First-principles data

| Formula | Space group | Theory | Remark | Magnetic moment per atom [μ_B/atom] |
|---|---|---|---|---|
| MnSbF8 | P-1, #2 | r2SCAN+U+rVV10 | the magnetic order is undecided | 0.4 |
| BaAlPH2 | Pnma, #62 | r2SCAN+rVV10 | - | 0.0 |
| NaMnO2 (sodium manganese dioxide) | P2_1/c, #14 | PBE | - | 0.0 |
| Sc2Hf4O11 | P1, #1 | PBE | - | 0.0 |